DFT results

HfS (space group P63/mmc) | HSEsol (remark: without LO-TO splitting) | highest Γ-point phonon frequency 339 cm⁻¹
YRu2In2C (space group P4/mmm) | DFT (PBEsol) (remark: without LO-TO splitting) | highest Γ-point phonon frequency 418 cm⁻¹
FeP (space group #63) | DFT (PBEsol) (remark: without LO-TO splitting) | highest Γ-point phonon frequency 354 cm⁻¹
BaTiNiAs2 (space group I-4m2) | PET-OMat-S (machine-learned potential) (remark: without LO-TO splitting) | highest Γ-point phonon frequency 296 cm⁻¹
IF₃ (space group #36) | r2SCAN+D3(BJ) (remark: doubtful; without LO-TO splitting) | highest Γ-point phonon frequency 610 cm⁻¹
Hg2PCl2 (space group C2/m) | DFT (PBEsol) (remark: without LO-TO splitting) | highest Γ-point phonon frequency 460 cm⁻¹
Y2ScZrP4 (space group P2/m) | DFT (PBEsol) (remark: without LO-TO splitting) | highest Γ-point phonon frequency 345 cm⁻¹
Sn₄SSe₃ (space group #166), -2.4% uniaxial strain along [1-100] | PET-OMAD-S (machine-learned potential) (remark: without LO-TO splitting) | highest Γ-point phonon frequency 196 cm⁻¹